DFT results

We ran r2SCAN meta-GGA on Hf$_{0.5}$Zr$_{0.5}$O$_{2}$ (polar orthorhombic Pca2₁) doped with Ga on 6.25% of the cation sublattice and charge-balanced by vacancies on 1.56% of O sites ((001) film, -2% biaxial strain, Hf$_{15}$Zr$_{15}$Ga$_{2}$O$_{63}$ SQS cell, single domain, axis 1 = long axis, axis 3 ∥ P (fluorite reference)) (remark: not checked against measurements) and found that its piezoelectric constant d33,f of a clamped film (along its normal) is -0.84 pm/V. When wurtzite AlN alloyed with Lu at 16.7% of the cation sites (film orientation (0001), -2% biaxial strain, single quasi-random Al$_{40}$Lu$_{8}$N$_{48}$ supercell, mono-domain) is calculated with r²SCAN+rVV10 (remark: this method missed its lab check), the piezoelectric constant d33,f of a clamped film (along its normal) is 4.02 pm/V.